Task: estimate the r²SCAN result for SrMgAgAu (space group #160).
Answer: bare conduction-electron plasma energy E<sub>p</sub> 5.65 eV, lowest principal unscreened plasma frequency 4.00 eV, lowest plasmon energy 8.02 eV, plasmonic figure of merit −ε′/ε″ at 633 nm 1.2, total solar absorptance of an opaque surface 28 % and visible light transmittance of a 10 nm film 46 %